Simulation summary

An As atom occupying an Al lattice site in monoclinic Al7BN8 (Cm) (on the 4b lattice site at 0.34, 0.24, 0.17) was studied in HSE06, where its (+2/0) level relative to the valence band maximum equals 3.09 eV, its (+2/0) level's depth below the conduction band minimum equals 1.97 eV, its (0/−2) level relative to the valence band maximum equals 4.24 eV and its (0/−2) level's depth below the conduction band minimum equals 0.82 eV. A substitutionally disordered alloy of Mg0.5V0.5B2 (P6/mmm) was studied in r2SCAN, where its energy of mixing equals 21.9 meV/atom, its alloy interaction parameter equals 0.263 eV per shared site, its crystallographic density D_x equals 3.87 g/cc and its (V − V_Vegard)/V_Vegard equals -1.8 %.